Formula  Space group  System  Functional  Remark  Mean electron effective mass [electron masses]
lithium gallium sulfide  I-42d  -  DFT (r2SCAN)  -  0.37
PbHfS3  Pm-3m  -  DFT (r2SCAN)  -  0.26
La2CdZnBi2O2  P-4m2  -  DFT-PBEsol  doubtful: the gap is so narrow that the bands may be inverted  1.63
C4MnNS5  C2/c  at 1 GPa  DFT (LDA)  -  1.99
carbon dioxide  P4_2/mnm  under an applied pressure of 2 GPa  mBEEF  -  0.74
CH3F  P21/c  -  r²SCAN+D3(BJ)  -  1.07
La2AgAuO4  P-1  -  PBEsol+D3(BJ)  -  0.63
Pb3MoO6  C2/m  -  hybrid DFT (HSE06)  -  0.66
C6H5FN2  P-1  under an applied pressure of 6 GPa  HSE06+D3(BJ)  doubtful  3.16
Cd4GeSiO8  P2/m  -  DFT (r2SCAN)  -  0.20
Sr5Bi2OTe  P4/mmm  at 4.5 GPa  DFT-PBEsol  -  0.15
C4H20Cl6Ir2O6  P-1  -  r²SCAN+rVV10+SOC  doubtful  4.02
RbAlS2  Ama2  -  TASK  doubtful  0.55
C2H4N2Se2  P2_1/c  under an applied pressure of 0.5 GPa  HSE06+D3  -  1.13
Cd4HgSTe4  Cm  -  SOGGA11  -  0.15
ScTiTaO6  P-31c  -  LDA+U  -  1.46
ordered Mg0.4Zn0.6S  I-4m2  -  DFT-PBEsol  -  0.20
monoclinic CaSi2O5  -  -  AK13  -  0.56
Na2ZnGeTe4  I-4  -  DFT-PBEsol  doubtful: it relaxed to a cell whose proportions differ from the given one's by over 8%  1.20
CaCdPH  P63mc  -  DFT-PBEsol  -  0.44
Cs6RbKAg4P4  Cm  -  hybrid DFT (HSE06)  doubtful  0.45
InSeBr  P63mc  -  rev-vdW-DF2  -  0.17
Cd2BeS2Se  Imm2  -  DFT-PBEsol  -  0.16
Mg2CdZnTe4  Cm  -  hybrid DFT (HSE06)  -  0.16
CaIn2SiO6  Cc  -3.6% (001) biaxial strain, out-of-plane dimension fixed  DFT-PBEsol  -  0.34
ScIn3S6  R32  R32-type order, 50% pairs of dissimilar atoms  vdW-DF-cx  -  0.14
CHN5O3  Cc  -2.4% uniaxial strain along [001], other dimensions held  HSE06+D3  doubtful  9.21
InAlO3  R3c  -  DFT (r2SCAN)  -  0.31
LiLuPtGe  F-43m  -  DFT (r2SCAN)  -  0.25
Ca4SbBr5  C2/m  +3% [010] uniaxial strain  PBEsol+D3(BJ)  -  0.52
Ac4SiGeI4  P2/m  +2.4% (001) biaxial strain, out-of-plane dimension fixed  rev-vdW-DF2  doubtful  0.38
Hg2PbSiP4  I-4  -  hybrid DFT (HSE06)  -  0.05